According to HSE06, Cu on Zr's site in monoclinic ZrO2 (P21/c) (charge 0, spin 1/2, about C1 symmetry, nucleus: Zr with 7 O at 2.04 to 2.27 Å, 4.74 Å from the atom with the most spin) (remark: hardly checked against measurements for such a metal; the isotropic part is numerically unsure by about 3 MHz; the isotropic part lacks core polarization) has an A(⁹¹Zr) principal value (smallest in magnitude) of -1.98 MHz, an A(⁹¹Zr) principal value (middle in magnitude) of -2.05 MHz and a largest-magnitude principal value of the ⁹¹Zr hyperfine tensor of -4.00 MHz.

At the HSE06 level, Ti on Hf's site in HfZrO4 (Pc) (polar orthorhombic phase, Hf and Zr in alternate (001) planes, charge +1, spin 1/2, about C1 symmetry, nucleus: Zr with 7 O at 2.03 to 2.29 Å, 2.29 Å from the atom with the most spin) (remark: hardly checked against measurements for such a metal; a lower, rearranged state exists; the isotropic part is numerically unsure by about 3 MHz; the isotropic part lacks core polarization) shows an A(⁹¹Zr) principal value (smallest in magnitude) of 2.90 MHz, an A(⁹¹Zr) principal value (middle in magnitude) of 4.69 MHz and a largest-magnitude principal value of the ⁹¹Zr hyperfine tensor of 4.99 MHz.